DFT results

orthorhombic In₂GaN₃ [Cmc2₁, orthorhombic], carriers: electrons; PBEsol, with the gap widened to HSE06's; electronic permittivity with the gap widened to HSE06's 6.5; static permittivity with the gap widened to HSE06's 11.9
orthorhombic ZnBeSe₂ [Pmc2₁, orthorhombic], carriers: holes; PBEsol, with the gap widened to HSE06's; electronic permittivity with the gap widened to HSE06's 5.7; static permittivity with the gap widened to HSE06's 8.2